Q: What does DFT (r2SCAN) give for BaZnGe (P-6m2, hexagonal)?
A: The formation energy is -0.59 eV per atom.

Q: What does optB86b-vdW give for PbBi2O4 (P-4, tetragonal)?
A: The formation energy is -1.24 eV per atom.

Q: What does DFT (r2SCAN) give for Mo5Al13 (C2/m, monoclinic)?
A: The formation energy is -0.35 eV per atom.

Task: estimate the r2SCAN+rVV10 result for LiSc2I2Br (I4/mmm, tetragonal).
Answer: formation energy -1.13 eV per atom

Q: What does DFT (r2SCAN) give for ZnHfZrN3 (Cm, monoclinic)?
A: The formation energy is -1.37 eV per atom.

Task: estimate the DFT (r2SCAN) result for La3AlC (Imma, orthorhombic).
Answer: formation energy -0.29 eV per atom

Q: What does optB86b-vdW give for K2PdTl2 (Cmce, orthorhombic)?
A: The formation energy is -0.12 eV per atom.

Task: estimate the hybrid DFT (HSE06) result for Bi2SiO4S (Pca21).
Answer: formation energy -1.60 eV per atom

Q: What does r2SCAN+rVV10 give for Pd2ScTe4 (P-3m1, trigonal)?
A: The formation energy is -0.66 eV per atom.

Task: estimate the DFT (r2SCAN) result for NiAg4O (I4/mmm, tetragonal).
Answer: formation energy -0.22 eV per atom

Task: estimate the r2SCAN+rVV10 result for AgAlS2 (Pmc21, orthorhombic).
Answer: formation energy -0.88 eV per atom

Q: What does r2SCAN+rVV10 give for LiCaV3MoO12 (C2/m, monoclinic)?
A: The formation energy is -2.58 eV per atom.

Q: What does r2SCAN+rVV10 give for CsHf2PTe2 (P-3m1, trigonal)?
A: The formation energy is -1.21 eV per atom.

Q: What does r2SCAN+rVV10 give for Pb2(BF4)F3 (P-1, triclinic)?
A: The formation energy is -2.84 eV per atom.

Q: What does DFT (r2SCAN) give for CoNi9 (Cmc21, orthorhombic)?
A: The formation energy is 0.03 eV per atom.

Task: estimate the DFT (r2SCAN) result for TiTa2Au (P4/nmm, tetragonal).
Answer: formation energy -0.22 eV per atom

Task: estimate the DFT (r2SCAN) result for PbCdRu2O7 (Imma).
Answer: formation energy -1.23 eV per atom

Task: estimate the r2SCAN+rVV10 result for Ba2Sr2AuBi2 (R-3m, rhombohedral).
Answer: formation energy -0.98 eV per atom

Q: What does DFT (r2SCAN) give for WNi6Sb (P21/m, monoclinic)?
A: The formation energy is -0.06 eV per atom.

Q: What does DFT (r2SCAN) give for Cs4MgS3 (P-1)?
A: The formation energy is -1.39 eV per atom.

Q: What does DFT (r2SCAN) give for calcite-type AlBO3?
A: The formation energy is -2.96 eV per atom.

Task: estimate the DFT (r2SCAN) result for NiSi3P4 (I-42m, tetragonal).
Answer: formation energy -0.29 eV per atom

Q: What does DFT (r2SCAN) give for AgCu2TaTe4 (P-42m, tetragonal)?
A: The formation energy is -0.31 eV per atom.

Task: estimate the DFT (r2SCAN) result for Na2Pt3P (R-3m).
Answer: formation energy -0.59 eV per atom

Task: estimate the DFT (r2SCAN) result for V5FeNi2 (P-4m2).
Answer: formation energy -0.13 eV per atom

Task: estimate the r2SCAN+rVV10 result for BaCd2Te3 (Pmn21, orthorhombic).
Answer: formation energy -0.96 eV per atom

Q: What does DFT (r2SCAN) give for CuTi36N24 (Pmmm, orthorhombic) (spin-unpolarized)?
A: The formation energy is -1.60 eV per atom.

Q: What does DFT (r2SCAN) give for K2MgSiTe2S2 (P-421m, tetragonal)?
A: The formation energy is -1.09 eV per atom.

As measured, CaHfO3 (Pnma) has a formation enthalpy of -433 kcal/mol, or -3.755 eV/atom (298 K).
Q: What does DFT (r2SCAN) give for CaHfO3 (R-3, rhombohedral)?
A: The formation energy is -3.65 eV per atom.

Task: estimate the DFT (r2SCAN) result for FeCr3N4 (P4/mmm).
Answer: formation energy -0.63 eV per atom

Q: What does hybrid DFT (HSE06) give for Si11C13 (P63cm, hexagonal)?
A: The formation energy is -0.12 eV per atom.

Q: What does revTPSS give for ReIrAl3 (I41/amd, tetragonal)?
A: The formation energy is -0.50 eV per atom.